Computed values

According to HSE06 on r²SCAN geometries, a Ga atom (bonded to 4 O at 1.80 to 1.93 Å) (the lower in coupling of 2 such) in amorphous GaZnO_x (Ga/Zn = 2/1) (quenched sample no. 5, free of defects) (remark: such values missed their lab check; a learned potential made the glass) has a C_Q (e²qQ/h) of ⁷¹Ga of -19.7 MHz.
At the HSE06 on r²SCAN geometries level, a Ga atom (bonded to 6 O; 3.29 Å from the defect) at an O vacancy (charge +2; the missing O was bonded to 2 In and 2 Zn; nearest metals In at 1.8 Å, Zn at 2.0 Å, Zn at 2.3 Å, In at 3.0 Å and Ga at 3.3 Å) in amorphous 2:3:1 indium-gallium-zinc oxide (remark: such values missed their lab check; a learned potential made the glass) shows a C_Q (e²qQ/h) of ⁷¹Ga of -8.0 MHz.
According to r2SCAN, a Ga atom (bonded to 4 O; to 5 O without the defect; 2.36 Å from the defect) at an O vacancy holding two H (charge 0; as two H on metals; the missing O was bonded to 1 In and 2 Ga; nearest metals Ga at 2.0 Å, In at 2.0 Å, Ga at 2.4 Å, Ga at 3.0 Å and Ga at 3.2 Å) in amorphous InGaO_x (In/Ga = 1/5) (remark: such values missed their lab check; a learned potential made the glass) has a C_Q (e²qQ/h) of ⁷¹Ga of 41.6 MHz and a quadrupole asymmetry parameter η of 0.34.
According to HSE06 on r²SCAN geometries, a Ga atom (bonded to 4 O at 1.79 to 1.93 Å) in amorphous Ga-Zn oxide (Ga:Zn = 1:1) (defect-free, quenched sample 3) (remark: such values missed their lab check; a learned potential made the glass) has a C_Q (e²qQ/h) of ⁷¹Ga of 25.6 MHz.
According to r2SCAN, a Ga atom (bonded to 4 O; 3.71 Å from the defect) at an O vacancy (charge +2; the missing O was bonded to 3 Ga; nearest metals Ga at 2.4 Å, Ga at 2.5 Å, Ga at 2.7 Å, Ga at 3.1 Å and Ga at 3.7 Å) in a-Ga2O3 (remark: such values missed their lab check; a learned potential made the glass; includes a lasting rearrangement of the glass) has a C_Q (e²qQ/h) of ⁷¹Ga of -23.4 MHz and a quadrupole asymmetry parameter η of 0.10.
At the LAK on r²SCAN geometries level, a Ga atom (bonded to 4 O; to 5 O without the defect; 2.45 Å from the defect) at an O vacancy holding two H (charge 0; as two H on metals; the missing O was bonded to 2 Ga and 1 Zn; nearest metals Ga at 1.8 Å, Ga at 2.4 Å, Zn at 2.6 Å, Ga at 3.0 Å and Ga at 3.6 Å) in amorphous In-Ga-Zn oxide (In:Ga:Zn = 1:4:1) (remark: such values missed their lab check; a learned potential made the glass; includes a lasting rearrangement of the glass) shows a C_Q (e²qQ/h) of ⁷¹Ga of -25.1 MHz.
According to LAK on r²SCAN geometries, a Ga atom (bonded to 4 O; 3.84 Å from the defect) at an O vacancy (charge +2; the missing O was bonded to 1 In and 2 Ga; nearest metals Ga at 1.7 Å, Ga at 2.0 Å, In at 2.5 Å, Ga at 3.0 Å and Ga at 3.0 Å) in amorphous InGaO_x (In/Ga = 1/2) (remark: such values missed their lab check; a learned potential made the glass; the sign means little, as η is near 1) has a C_Q (e²qQ/h) of ⁷¹Ga of 17.6 MHz.
According to r2SCAN, a Ga atom (bonded to 4 O; 2.93 Å from the defect) at an O vacancy holding one H (charge -1; as H on metal; the missing O was bonded to 1 In, 1 Ga and 1 Zn; nearest metals Zn at 1.7 Å, In at 1.9 Å, Ga at 2.3 Å, Ga at 2.6 Å and Ga at 3.1 Å) in amorphous InGaZnO4 (remark: such values missed their lab check; a learned potential made the glass; it may ionize in a larger cell; metals trap two of the electrons, and in HSE06 such forms are almost never as stable as charge +1) has a C_Q (e²qQ/h) of ⁷¹Ga of -21.1 MHz and a quadrupole asymmetry parameter η of 0.65.
According to r2SCAN, a Ga atom (bonded to 4 O at 1.77 to 1.93 Å) in amorphous GaZnO_x (Ga/Zn = 5/1) (quenched sample no. 3, free of defects) (remark: such values missed their lab check; a learned potential made the glass) has a C_Q (e²qQ/h) of ⁷¹Ga of -32.8 MHz and a quadrupole asymmetry parameter η of 0.59.
According to HSE06 on r²SCAN geometries, a Ga atom (bonded to 4 O; 3.36 Å from the defect) at an O vacancy with one H 4.4 Å away (charge +1; as H on metal; the missing O was bonded to 1 In and 2 Ga; the metals nearest to the vacant site are Ga at 2.1 Å, Ga at 2.5 Å, In at 2.7 Å, In at 3.1 Å and Ga at 3.2 Å) in amorphous In-Ga oxide (In:Ga = 2:1) (remark: such values missed their lab check; a learned potential made the glass; the sign means little, as η is near 1) has a C_Q (e²qQ/h) of ⁷¹Ga of 17.8 MHz.
At the HSE06 on r²SCAN geometries level, a Ga atom (bonded to 5 O at 1.84 to 2.12 Å) in amorphous GaZnO_x (Ga/Zn = 1/2) (quenched sample no. 4, free of defects) (remark: such values missed their lab check; a learned potential made the glass) shows a C_Q (e²qQ/h) of ⁷¹Ga of -11.6 MHz.
According to LAK on r²SCAN geometries, a Ga atom (bonded to 4 O; 2.89 Å from the defect) at interstitial H (charge -1; as H on metal; nearest metals Zn at 1.6 Å, Zn at 1.7 Å, Zn at 2.8 Å, Zn at 2.8 Å and Ga at 2.9 Å) in amorphous 1:3:6 indium-gallium-zinc oxide (remark: such values missed their lab check; a learned potential made the glass; usually not the lowest form at this charge; includes a lasting rearrangement of the glass) has a C_Q (e²qQ/h) of ⁷¹Ga of -11.5 MHz.
At the LAK on r²SCAN geometries level, a Ga atom (bonded to 4 O; 3.95 Å from the defect) at an O vacancy (charge +2; the missing O was bonded to 1 In and 2 Ga; nearest metals Ga at 1.8 Å, In at 1.9 Å, Ga at 2.9 Å, Ga at 3.2 Å and In at 3.7 Å) in amorphous InGaO_x (In/Ga = 1/1) (remark: such values missed their lab check; a learned potential made the glass) shows a C_Q (e²qQ/h) of ⁷¹Ga of -11.6 MHz.
At the LAK on r²SCAN geometries level, a Ga atom (bonded to 5 O; to 4 O without the defect; 2.63 Å from the defect) at an O vacancy holding two H (charge +2; as one H on metal and a hydroxyl; the missing O was bonded to 3 In and 1 Ga; nearest metals In at 2.1 Å, In at 2.2 Å, Ga at 2.4 Å, In at 2.4 Å and Ga at 3.7 Å) in amorphous 3:2:1 indium-gallium-zinc oxide (remark: such values missed their lab check; a learned potential made the glass; the sign means little, as η is near 1) shows a C_Q (e²qQ/h) of ⁷¹Ga of 9.7 MHz.